Simulation summary

As measured, CsBO2 (R-3c) has a formation enthalpy of -972 kJ/mol (298 K). When CsBO2 (Fd-3m) is calculated with HSE, the formation energy per atom is -1.73 eV/atom.